{"formula": "double perovskite Ca2MgIrO6", "xc": "r²SCAN", "electrons per atom (filled shells, Ir 5d)": 6.0, "band centre from the valence band top (filled shells, Ir 5d) [eV]": -5.28, "electrons per atom (filled shells, O 2p)": 5.1, "band centre from the valence band top (filled shells, O 2p) [eV]": -2.95}
{"formula": "La2RhAuC", "sg": "P4/mmm", "xc": "r²SCAN", "electrons per atom (filled shells, Au 5d)": 9.6, "band centre from the Fermi level (filled shells, Au 5d) [eV]": -4.78, "electrons per atom (filled shells, C 2p)": 3.2, "band centre from the Fermi level (filled shells, C 2p) [eV]": -3.22}
{"formula": "RbHBrF", "sg": "Cm", "xc": "r2SCAN+rVV10", "electrons per atom (filled shells, Rb 4p)": 6.0, "band centre from the valence band top (filled shells, Rb 4p) [eV]": -8.74, "electrons per atom (filled shells, H 1s)": 0.3, "band centre from the valence band top (filled shells, H 1s) [eV]": -6.39, "electrons per atom (filled shells, Br 4p)": 5.7, "band centre from the valence band top (filled shells, Br 4p) [eV]": -0.45}
{"formula": "BaPdCuGa2", "sg": "P4/nmm", "xc": "r²SCAN", "electrons per atom (filled shells, Ba 5p)": 5.9, "band centre from the Fermi level (filled shells, Ba 5p) [eV]": -13.47, "electrons per atom (filled shells, Pd 4d)": 9.3, "band centre from the Fermi level (filled shells, Pd 4d) [eV]": -3.36, "electrons per atom (filled shells, Cu 3d)": 9.7, "band centre from the Fermi level (filled shells, Cu 3d) [eV]": -3.07}
{"formula": "ScAuIn", "sg": "P-62c", "xc": "r²SCAN", "electrons per atom (filled shells, Sc 3d)": 1.8, "band centre from the Fermi level (filled shells, Sc 3d) [eV]": -2.01, "electrons per atom (filled shells, Au 5d)": 9.5, "band centre from the Fermi level (filled shells, Au 5d) [eV]": -5.31, "electrons per atom (filled shells, In 5s)": 1.2, "band centre from the Fermi level (filled shells, In 5s) [eV]": -6.13}
{"formula": "SrGa2Bi2", "sg": "P2/m", "xc": "r2SCAN+rVV10", "electrons per atom (filled shells, Ga 4s)": 1.2, "band centre from the Fermi level (filled shells, Ga 4s) [eV]": -6.54, "electrons per atom (filled shells, Ga 4p)": 1.9, "electrons per atom (filled shells, Bi 6s)": 1.6, "band centre from the Fermi level (filled shells, Bi 6s) [eV]": -11.20, "electrons per atom (filled shells, Bi 6p)": 3.8}
{"formula": "Tb5O4(SeO3)2Cl3", "sg": "C2/m", "xc": "r²SCAN", "electrons per atom (filled shells, O 2p)": 4.9, "band centre from the valence band top (filled shells, O 2p) [eV]": -2.37}
{"formula": "C2H20CuLi2N6O22P6", "sg": "P-1", "xc": "r2SCAN+U+rVV10", "electrons per atom (filled shells, O 2p)": 5.0, "band centre from the valence band top (filled shells, O 2p) [eV]": -3.66, "electrons per atom (filled shells, N 2p)": 4.2, "band centre from the valence band top (filled shells, N 2p) [eV]": -4.83, "electrons per atom (filled shells, H 1s)": 0.4, "band centre from the valence band top (filled shells, H 1s) [eV]": -7.10}
{"formula": "YSc4Rh2", "sg": "P21/m", "xc": "r²SCAN", "electrons per atom (filled shells, Y 4d)": 2.0, "band centre from the Fermi level (filled shells, Y 4d) [eV]": -1.87, "electrons per atom (filled shells, Sc 3d)": 1.8, "band centre from the Fermi level (filled shells, Sc 3d) [eV]": -1.73, "electrons per atom (filled shells, Rh 4d)": 8.4, "band centre from the Fermi level (filled shells, Rh 4d) [eV]": -2.93}
{"formula": "Na2C3O2", "sg": "C2/c", "xc": "r²SCAN", "electrons per atom (filled shells, C 2p)": 2.6, "band centre from the valence band top (filled shells, C 2p) [eV]": -2.65, "electrons per atom (filled shells, O 2p)": 4.8, "band centre from the valence band top (filled shells, O 2p) [eV]": -2.85}
{"formula": "C10H16N2O8Pd", "sg": "P1", "xc": "r2SCAN+rVV10", "electrons per atom (filled shells, C 2p)": 2.5, "band centre from the valence band top (filled shells, C 2p) [eV]": -5.61, "electrons per atom (filled shells, O 2p)": 4.7, "band centre from the valence band top (filled shells, O 2p) [eV]": -4.27}
{"formula": "Na2AcInS4", "sg": "Imma", "xc": "r²SCAN", "electrons per atom (filled shells, S 3p)": 4.8, "band centre from the valence band top (filled shells, S 3p) [eV]": -1.31}
{"formula": "PtTi4S8", "sg": "C2/m", "xc": "r²SCAN", "electrons per atom (filled shells, Pt 5d)": 8.6, "band centre from the Fermi level (filled shells, Pt 5d) [eV]": -3.89, "electrons per atom (filled shells, Ti 3d)": 2.7, "band centre from the Fermi level (filled shells, Ti 3d) [eV]": -3.40, "electrons per atom (filled shells, S 3p)": 4.6, "band centre from the Fermi level (filled shells, S 3p) [eV]": -3.94}
{"formula": "HgNiO2", "sg": "R-3m", "xc": "r2SCAN+U", "electrons per atom (filled shells, Hg 5d)": 9.6, "band centre from the valence band top (filled shells, Hg 5d) [eV]": -7.46, "electrons per atom (filled shells, Ni 3d)": 8.2, "band centre from the valence band top (filled shells, Ni 3d) [eV]": -2.65, "electrons per atom (filled shells, O 2p)": 5.1, "band centre from the valence band top (filled shells, O 2p) [eV]": -3.16}
{"formula": "cubic SrHfO3", "sg": "Pm-3m", "xc": "r²SCAN", "electrons per atom (filled shells, Hf 5d)": 1.8, "band centre from the valence band top (filled shells, Hf 5d) [eV]": -3.01, "electrons per atom (filled shells, O 2p)": 5.1, "band centre from the valence band top (filled shells, O 2p) [eV]": -1.90}
{"formula": "Hf5Ge3P", "sg": "P63/mcm", "xc": "r²SCAN", "electrons per atom (filled shells, P 3p)": 3.6, "band centre from the Fermi level (filled shells, P 3p) [eV]": -4.48}
{"formula": "W5Mo11", "sg": "Pm", "xc": "r²SCAN", "electrons per atom (filled shells, W 5d)": 4.8, "band centre from the Fermi level (filled shells, W 5d) [eV]": -3.11, "electrons per atom (filled shells, Mo 4d)": 5.2, "band centre from the Fermi level (filled shells, Mo 4d) [eV]": -3.03}
{"formula": "YFePdSi2", "sg": "I-4m2", "xc": "r²SCAN", "electrons per atom (filled shells, Y 4d)": 2.1, "band centre from the Fermi level (filled shells, Y 4d) [eV]": -2.66, "electrons per atom (filled shells, Fe 3d)": 6.8, "band centre from the Fermi level (filled shells, Fe 3d) [eV]": -2.16, "electrons per atom (filled shells, Pd 4d)": 9.2, "band centre from the Fermi level (filled shells, Pd 4d) [eV]": -4.24}
{"formula": "K4AmNb5O15", "sg": "C2/m", "xc": "r²SCAN", "electrons per atom (filled shells, Nb 4d)": 2.6, "band centre from the Fermi level (filled shells, Nb 4d) [eV]": -6.02, "electrons per atom (filled shells, O 2p)": 4.9, "band centre from the Fermi level (filled shells, O 2p) [eV]": -4.89}
{"formula": "CaCuGe2O6", "sg": "C2/c", "xc": "r²SCAN", "electrons per atom (filled shells, Cu 3d)": 9.2, "band centre from the valence band top (filled shells, Cu 3d) [eV]": -2.35, "electrons per atom (filled shells, Ge 4s)": 0.5, "band centre from the valence band top (filled shells, Ge 4s) [eV]": -8.76, "electrons per atom (filled shells, Ge 4p)": 1.0, "band centre from the valence band top (filled shells, Ge 4p) [eV]": -5.73}
{"formula": "Ag2CuRhO4", "sg": "P2/m", "xc": "r2SCAN+U", "electrons per atom (filled shells, Ag 4d)": 9.7, "band centre from the Fermi level (filled shells, Ag 4d) [eV]": -3.70, "electrons per atom (filled shells, Cu 3d)": 9.2, "band centre from the Fermi level (filled shells, Cu 3d) [eV]": -3.86, "electrons per atom (filled shells, Rh 4d)": 7.0, "band centre from the Fermi level (filled shells, Rh 4d) [eV]": -3.20}
{"formula": "C14H8CdN4O4", "sg": "P21/c", "xc": "r2SCAN+rVV10", "electrons per atom (filled shells, N 2p)": 3.4, "band centre from the valence band top (filled shells, N 2p) [eV]": -5.09, "electrons per atom (filled shells, H 1s)": 0.7, "band centre from the valence band top (filled shells, H 1s) [eV]": -6.54}
{"formula": "Sc8As3PSe3", "sg": "R-3m", "xc": "r²SCAN", "electrons per atom (filled shells, Sc 3d)": 1.9, "band centre from the Fermi level (filled shells, Sc 3d) [eV]": -2.83, "electrons per atom (filled shells, As 4s)": 1.6, "band centre from the Fermi level (filled shells, As 4s) [eV]": -11.58, "electrons per atom (filled shells, As 4p)": 4.1, "band centre from the Fermi level (filled shells, As 4p) [eV]": -3.41}
{"formula": "KMnCl2F", "sg": "P4/mmm", "xc": "r2SCAN+U", "electrons per atom (filled shells, F 2p)": 5.8, "band centre from the valence band top (filled shells, F 2p) [eV]": -3.53}